First-principles data

Q: What does DFT (LDA) give for Pt2CuAl (space group P4/mmm)?
A: The formation energy is -0.72 eV per atom.